Computed values

When one Sn atom on a free-standing trigonal-prismatic (1H) WS2 monolayer with two adjacent S top-bottom pairs missing is calculated with r2SCAN+rVV10 (remark: not checked against measurements), the barrier to pass through the sheet from where it lands is 3.34 eV.
We ran r2SCAN+rVV10 on one iron atom on an unsupported 1T-phase SnS2 monolayer with one sulfur vacancy on the upper side (remark: not checked against measurements) and found that its barrier to pass through the sheet from where it lands (from above) is 1.16 eV, its barrier to pass through the sheet from where it lands (from below) is 2.18 eV and its barrier to pass through the sheet from its deepest site is 2.35 eV.
We ran HSE06+rVV10 on r2SCAN+rVV10 geometries on one zinc atom on an unsupported 1T-phase PtSe2 monolayer with one selenium vacancy on the upper side (remark: not checked against measurements; assumes that the spin changes freely) and found that its barrier to pass through the sheet from where it lands (from above) is 1.82 eV and its barrier to pass through the sheet from where it lands (from below) is 1.02 eV.
When one Ga atom on unsupported monolayer 1H-MoS2 with a 21.8° tilt boundary of pentagon-heptagon pairs, Mo-Mo bonded is calculated with HSE06+rVV10 on r2SCAN+rVV10 geometries (remark: not checked against measurements; assumes that the spin changes freely; leaving the opening costs more), the barrier to pass through the sheet from where it lands is 0.34 eV.
When one ruthenium atom on an unsupported, defect-free monolayer of 1T-TiS2 is calculated with rev-vdW-DF2 on r2SCAN+rVV10 geometries (remark: not checked against measurements; assumes that the spin changes freely), the barrier to pass through the sheet from where it lands is 1.26 eV and the barrier to pass through the sheet from its deepest site is 1.60 eV.
When one In atom on free-standing monolayer 1H-MoS2 with Nb in place of one Mo is calculated with HSE06+rVV10 on r2SCAN+rVV10 geometries (remark: not checked against measurements), the barrier to pass through the sheet from where it lands is 7.70 eV.
When single Li atom on freestanding single-vacancy (SV) graphene, one C atom removed is calculated with rev-vdW-DF2 on r2SCAN+rVV10 geometries (remark: not checked against measurements), the barrier to pass through the sheet from where it lands is 2.69 eV.
When lone Ir atom on substrate-free pristine single-layer graphene is calculated with HSE06+rVV10 on r2SCAN+rVV10 geometries (remark: not checked against measurements), the barrier to pass through the sheet from where it lands is 7.74 eV.
When one hafnium atom on an unsupported, defect-free monolayer of 1T-ZrS2 is calculated with RPBE on r2SCAN+rVV10 geometries (remark: not checked against measurements), the barrier to pass through the sheet from where it lands is 1.91 eV.
When single Ga atom on Se-deficient freestanding monolayer GaSe, one Se atom removed from the top surface is calculated with RPBE on r2SCAN+rVV10 geometries (remark: not checked against measurements; may not be converged; a trap on the path costs more to leave), the barrier to pass through the sheet from where it lands (from above) is 2.24 eV and the barrier to pass through the sheet from where it lands (from below) is 2.12 eV.
When one Co atom on free-standing monolayer 1T-TiS2 with one S vacancy in the upper face is calculated with rev-vdW-DF2 on r2SCAN+rVV10 geometries (remark: not checked against measurements), the barrier to pass through the sheet from where it lands (from above) is 1.72 eV, the barrier to pass through the sheet from where it lands (from below) is 1.98 eV and the barrier to pass through the sheet from its deepest site is 2.28 eV.
We ran r2SCAN+rVV10 on one titanium atom on an unsupported, defect-free monolayer of 1T-HfS2 (remark: not checked against measurements; assumes that the spin changes freely) and found that its barrier to pass through the sheet from where it lands is 3.31 eV.
When single Pb atom on freestanding 1H-phase MoS2 monolayer with two S vacancies on opposite faces at nearest sites is calculated with HSE06+rVV10 on r2SCAN+rVV10 geometries (remark: not checked against measurements), the barrier to pass through the sheet from where it lands is 3.90 eV.
When one magnesium atom on an unsupported, defect-free monolayer of 1T-ZrS2 is calculated with RPBE on r2SCAN+rVV10 geometries (remark: not checked against measurements; may not be converged), the barrier to pass through the sheet from where it lands is 3.13 eV.
We ran r2SCAN+rVV10 on single Ca atom on Se-deficient freestanding monolayer GaSe, one Se atom removed from the top surface (remark: not checked against measurements; from below, a trap on the path costs more to leave) and found that its barrier to pass through the sheet from where it lands (from above) is 1.33 eV and its barrier to pass through the sheet from where it lands (from below) is 0.98 eV.
When one Ti atom on free-standing pristine graphene, at 6% biaxial tension is calculated with RPBE on r2SCAN+rVV10 geometries (remark: not checked against measurements), the barrier to pass through the sheet from where it lands is 4.56 eV.
When single Ru atom on freestanding 1H-phase MoTe2 monolayer with two Te vacancies on opposite faces at nearest sites is calculated with r2SCAN+rVV10 (remark: not checked against measurements; assumes that the spin changes freely; leaving the opening costs more), the barrier to pass through the sheet from where it lands is 0.44 eV.
We ran HSE06+rVV10 on r2SCAN+rVV10 geometries on one Zn atom on a free-standing trigonal-prismatic (1H) MoSe2 monolayer with two adjacent Se top-bottom pairs missing (remark: not checked against measurements; assumes that the spin changes freely; leaving the opening costs more) and found that its barrier to pass through the sheet from where it lands is 0.30 eV.
When one lithium atom on an unsupported, defect-free monolayer of 1T-TiS2 is calculated with rev-vdW-DF2 on r2SCAN+rVV10 geometries (remark: not checked against measurements), the barrier to pass through the sheet from where it lands is 3.05 eV.
When one Ni atom on free-standing monolayer h-BN with a divacancy is calculated with HSE06+rVV10 on r2SCAN+rVV10 geometries (remark: not checked against measurements; leaving the opening costs more), the barrier to pass through the sheet from where it lands is 0.24 eV.
We ran HSE06+rVV10 on r2SCAN+rVV10 geometries on one Zn atom on free-standing monolayer 1H-WS2 with a vacancy of one W and three of its S neighbours (cut from the upper face) (remark: not checked against measurements; leaving the opening costs more) and found that its barrier to pass through the sheet from where it lands (from above) is 0.15 eV and its barrier to pass through the sheet from where it lands (from below) is 0.07 eV.
When single K atom on unsupported 1H-phase WSe2 monolayer with one W atom removed is calculated with r2SCAN+rVV10 (remark: not checked against measurements), the barrier to pass through the sheet from where it lands (from above) is 2.77 eV and the barrier to pass through the sheet from where it lands (from below) is 2.77 eV.
When one bismuth atom on an unsupported, defect-free monolayer of 1T-TiS2 is calculated with rev-vdW-DF2 on r2SCAN+rVV10 geometries (remark: not checked against measurements; assumes that the spin changes freely), the barrier to pass through the sheet from where it lands is 3.55 eV.
When one Cr atom on free-standing monolayer h-BN with a 21.8° tilt boundary of pentagons and heptagons, with B-B bonds is calculated with r2SCAN+rVV10 (remark: not checked against measurements; assumes that the spin changes freely), the barrier to pass through the sheet from where it lands (from above) is 2.96 eV and the barrier to pass through the sheet from where it lands (from below) is 2.83 eV.
We ran r2SCAN+rVV10 on one Ca atom on free-standing monolayer h-BN with a four-atom hole (one N and its three neighbours) (remark: not checked against measurements; the atom falls into the opening, which then holds it; leaving the opening costs more) and found that its barrier to pass through the sheet from where it lands is 0.00 eV.
When an isolated W atom on suspended defect-free single-layer 2H-MoS2, strained 4% biaxially in tension is calculated with HSE06+rVV10 on r2SCAN+rVV10 geometries (remark: not checked against measurements), the barrier to pass through the sheet from where it lands is 2.03 eV.
We ran r2SCAN+rVV10 on one Nb atom on free-standing graphene with a single C vacancy whose 3 rim atoms are replaced by N (remark: not checked against measurements; the saddle is unconfirmed; leaving the opening costs more) and found that its barrier to pass through the sheet from where it lands is 2.61 eV.
We ran rev-vdW-DF2 on r2SCAN+rVV10 geometries on one Cu atom on a free-standing octahedral (1T) ZrS2 monolayer missing one S atom from the upper face and a nearest S atom from the lower face (remark: not checked against measurements; the empty opening is metastable) and found that its barrier to pass through the sheet from where it lands is 0.84 eV.
We ran rev-vdW-DF2 on r2SCAN+rVV10 geometries on one molybdenum atom on an unsupported, defect-free monolayer of 1T-HfS2 (remark: not checked against measurements) and found that its barrier to pass through the sheet from where it lands is 2.53 eV.
When one sodium atom on free-standing monolayer 1H-MoTe2 with oxygen in place of one tellurium of the upper face is calculated with rev-vdW-DF2 on r2SCAN+rVV10 geometries (remark: not checked against measurements; a lower path may be missing), the barrier to pass through the sheet from where it lands (from above) is 4.16 eV and the barrier to pass through the sheet from where it lands (from below) is 3.59 eV.
When one N atom on free-standing pristine monolayer h-BN is calculated with HSE06-D3(BJ) on r2SCAN+rVV10 geometries (remark: r2SCAN+rVV10 missed the one such barrier measured; bonds of the sheet break open; the atom probably desorbs more easily than it passes; changing places with one of the sheet's atoms may be far easier; changing places with one of the sheet's atoms is probably far easier; partly strain, at r2SCAN+rVV10's lattice constant), the barrier to pass through the sheet from where it lands is 2.62 eV.
When one Bi atom on unsupported monolayer h-BN with one missing B atom is calculated with r2SCAN+rVV10 (remark: not checked against measurements; the saddle is unconfirmed; assumes that the spin changes freely), the barrier to pass through the sheet from where it lands is 6.94 eV.